First-principles data

Ga3AlP4 (P-43m), B on P's site, an ordered alloy; DFT (r2SCAN); Bader charge on B for defect charge state q = 0: -1.03 e; Bader charge on B for defect charge state q = -1: -1.10 e; Bader charge on B for defect charge state q = -2: -1.29 e
MgZn7Se8 (F-43m), B on Zn's site, an ordered alloy, on the 24g site with 4 Se neighbours at a mean 2.46 Å; DFT (r2SCAN); Bader charge on B for defect charge state q = +1: 0.79 e